Computed values

Compound & System & Method & Remark & Result \\
\hline
alpha-gallium mononitride & iron–cadmium complex (Fe(Ga)–Cd(Ga)), charge 0, spin 2, about C1 symmetry, nucleus: Fe with 4 N at 1.85 to 1.96 Å, part of the defect and with the most spin & PBEsol on HSE06 geometries & - & net spin within the atom's Voronoi cell 3.216 electrons \\
reaction chd* → cyclo[CH2CHCHCHCHCH]* + H* on Rh(111) precovered with 1.9 (Cp) per nm² & 1.57 nm² cell, chd: 1,3-cyclohexadiene & harmonic transition-state theory on optB88-vdW//rev-vdW-DF2 & the same calculation in rev-vdW-DF2 missed its lab check on clean surfaces' barriers; may be too fast, as any rise to the separated fragments isn't counted & log10 of the rate constant of the forward reaction in s⁻¹ at 200 °C 9.1; log10 of the rate constant of the forward reaction in s⁻¹ at 300 °C 9.8; log10 of the rate constant of the forward reaction in s⁻¹ at 400 °C 10.3 \\
CH₄ adsorbed on H-terminated Ge(111), with one H on each top Ge atom & coverage 0.80 × 10¹⁴ cm⁻², molecular state & r²SCAN+rVV10 & - & adsorbate charge state from Bader charge analysis (net charge, electron gain negative) -0.01 e; change in vacuum level on adsorption -0.02 eV \\
surface reaction CH₃CH(CH₃)OH_ads → CH₃CH(CH₂)OH_ads + H_ads on Ir(111) with 2.9 × 10¹⁴ cm⁻² of preadsorbed PF₃ & 1.03 nm² surface supercell & harmonic transition-state theory on r²SCAN+rVV10//rev-vdW-DF2 & the same calculation in rev-vdW-DF2 missed its lab check on clean surfaces' barriers; may be too fast, as any rise to the separated fragments isn't counted & log10 of the rate constant of the forward reaction in s⁻¹ at 200 °C 6.6; log10 of the rate constant of the forward reaction in s⁻¹ at 300 °C 7.5; log10 of the rate constant of the forward reaction in s⁻¹ at 400 °C 8.1 \\